cubic IrAg7 (Fm-3m) ((001) in-plane biaxial strain of -1.5%) was studied in DFT (PBEsol), where its lowest zone-center optical phonon frequency (negative if imaginary) equals 75.87 cm^-1.

tetragonal TaMo4 (I4/m) ((001) in-plane biaxial strain of +3.6%) was studied in EAM (force field), where its lowest zone-center optical phonon frequency (negative if imaginary) equals 127.0 cm^-1.